First-principles data

- NbWS4 (Pm), sheet, 2 layers: PBE+D3(BJ) cleavage energy 0.61 J/m²
- SnPtS2Se2 (P2/m), sheet, 2 layers: LDA cleavage energy 0.28 J/m²
- GeBiSbTe4 (R3m), sheet, 1 layer: rVV10 cleavage energy 0.48 J/m²
- Bi2SSeTe (R3m), atomically thin sheet, 2 layers: LDA cleavage energy 0.30 J/m²
- BN (P-6m2), sheet, 1 layer: PET-OMat-S (machine-learned potential) (remark: doubtful: it includes the strain energy of another functional's geometry) cleavage energy -0.08 J/m²
- HfO2 (P-3m1), atomically thin sheet, 1 layer: SevenNet-l3i5+D3(BJ) (machine-learned potential) cleavage energy 0.39 J/m²
- romarchite (SnO), atomically thin sheet, 1 layer: LDA cleavage energy 0.57 J/m²
- WMoO6 (Pmn21), atomically thin sheet, 1 layer: vdW-DF2 cleavage energy 0.38 J/m²
- Pb3CSe (P3m1), atomically thin sheet, 1 layer: rev-vdW-DF2 cleavage energy 0.47 J/m²
- In2SeS (R3m), atomically thin sheet, 4 layers: PBE+D3(BJ) cleavage energy 0.31 J/m²
- alpha-V2O5, atomically thin sheet, 1 layer: PET-OMat-S+D3(BJ) (machine-learned potential) cleavage energy 0.43 J/m²
- BiSbTe3 (R3m), atomically thin sheet, 3 layers: PBE+D3(BJ) cleavage energy 0.47 J/m²